{"formula": "CrVTeBr3", "sg": "Pm", "xc": "r²SCAN+U+rVV10", "volume [Å³ per atom]": 25.3}
{"formula": "PdSe5", "sg": "P-1", "xc": "r²SCAN+rVV10", "volume [Å³ per atom]": 24.6}